First-principles data

| Crystal | Symmetry | Theory | Bulk modulus [GPa] | measured |
|---|---|---|---|---|
| gallium aluminum oxide (Ga3AlO6) | R3 | SevenNet-0 (machine-learned potential) | 206 | - |
| MgZn4S3O2 | Imm2 | MACE-MPA-0 (machine-learned potential) | 78 | - |
| Ti2ZrCN2 | I4/mmm | PET-OMAD-S (machine-learned potential) | 246 | - |
| Sc2ZnGeO6 | R3 | SevenNet-l3i5 (machine-learned potential) | 115 | - |
| indium gallium aluminum antimonide (In2GaAlSb4) | P3m1 | DFT-PBEsol | 47 | - |
| strontium indium cadmium antimonide (SrInCdSb2) | P3m1 | MACE-MPA-0 (machine-learned potential) | 32 | - |
| ZrSiO4 | Cmmm | rigid-ion Morse (force field) | 286 | ZrSiO4 (zircon, I41/amd): bulk modulus 234 GPa (single crystal, 298 K, assumed K' of 4; data considered anomalous, high-pressure X-ray diffraction) |
| Cu4IBr3 | P-43m | PET-MAD-S 1.6 (machine-learned potential) | 51 | - |